Calculated properties

Formula, Symmetry, Case, Functional, Remark, Result
Hf2TiTe6, P-3m1, -, PBEsol+DMFT, -, largest lasting magnetic moment of any d shell in the paramagnetic regime 0.116 Bohr magnetons; largest instantaneous d-shell magnetic moment 1.519 Bohr magnetons; quasiparticle mass renormalisation 1.089
α-PbO2-type TiO2, -, -1% (001) biaxial strain, PBEsol+DMFT, -, largest lasting magnetic moment of any d shell in the paramagnetic regime 0.000 Bohr magnetons; largest instantaneous d-shell magnetic moment 1.155 Bohr magnetons
VAg3, Pm-3m, -, PBEsol+DMFT, -, largest lasting magnetic moment of any d shell in the paramagnetic regime 3.556 Bohr magnetons; largest instantaneous d-shell magnetic moment 3.667 Bohr magnetons
Co3PtSi4, R3, -, PBEsol+DMFT, -, largest lasting magnetic moment of any d shell in the paramagnetic regime 0.101 Bohr magnetons; largest instantaneous d-shell magnetic moment 1.320 Bohr magnetons; quasiparticle mass renormalisation 1.224
CoCuW2P4, P-3m1, -, PBEsol+DMFT, -, largest lasting magnetic moment of any d shell in the paramagnetic regime 0.066 Bohr magnetons; largest instantaneous d-shell magnetic moment 1.309 Bohr magnetons; quasiparticle mass renormalisation 1.059
PdTe, Cmcm, -, PBEsol+DMFT, -, largest lasting magnetic moment of any d shell in the paramagnetic regime 0.026 Bohr magnetons; largest instantaneous d-shell magnetic moment 0.740 Bohr magnetons; quasiparticle mass renormalisation 1.028
BaLaRu2Ge2, P4mm, -, PBEsol+DMFT, -, largest lasting magnetic moment of any d shell in the paramagnetic regime 0.065 Bohr magnetons; largest instantaneous d-shell magnetic moment 1.463 Bohr magnetons; quasiparticle mass renormalisation 1.048
CoCu2, P-62m, -, PBEsol+DMFT, -, largest lasting magnetic moment of any d shell in the paramagnetic regime 1.185 Bohr magnetons; largest instantaneous d-shell magnetic moment 1.669 Bohr magnetons; quasiparticle mass renormalisation 3.130
Fe3PdO, Pm-3m, -, PBEsol+DMFT, -, largest lasting magnetic moment of any d shell in the paramagnetic regime 2.457 Bohr magnetons; largest instantaneous d-shell magnetic moment 2.724 Bohr magnetons
Ta2Ti2GeSi, P4mm, -, PBEsol+DMFT, -, largest lasting magnetic moment of any d shell in the paramagnetic regime 0.214 Bohr magnetons; largest instantaneous d-shell magnetic moment 1.649 Bohr magnetons; quasiparticle mass renormalisation 1.188
Zr2Nb2CB3, Cmmm, -, PBEsol+DMFT, -, largest lasting magnetic moment of any d shell in the paramagnetic regime 0.019 Bohr magnetons; largest instantaneous d-shell magnetic moment 1.647 Bohr magnetons; quasiparticle mass renormalisation 1.024
CaMnF6, R-3, -1.5% [0001] uniaxial strain, PBEsol+DMFT, -, largest lasting magnetic moment of any d shell in the paramagnetic regime 2.941 Bohr magnetons; largest instantaneous d-shell magnetic moment 3.090 Bohr magnetons
Nb2Cr3Mo, R-3m, -, PBEsol+DMFT, -, largest lasting magnetic moment of any d shell in the paramagnetic regime 0.312 Bohr magnetons; largest instantaneous d-shell magnetic moment 2.031 Bohr magnetons; quasiparticle mass renormalisation 1.270
MnPt2, Immm, -, PBEsol+DMFT, not the ground state, largest lasting magnetic moment of any d shell in the paramagnetic regime 3.807 Bohr magnetons; largest instantaneous d-shell magnetic moment 3.936 Bohr magnetons
Ba2CrSbO6, Fm-3m, -0.75% (111) biaxial strain, PBEsol+DMFT, -, largest lasting magnetic moment of any d shell in the paramagnetic regime 2.945 Bohr magnetons; largest instantaneous d-shell magnetic moment 3.075 Bohr magnetons
FeC2N2SeS, Cm, -, PBEsol+DMFT, not the ground state, largest lasting magnetic moment of any d shell in the paramagnetic regime 3.766 Bohr magnetons; largest instantaneous d-shell magnetic moment 3.809 Bohr magnetons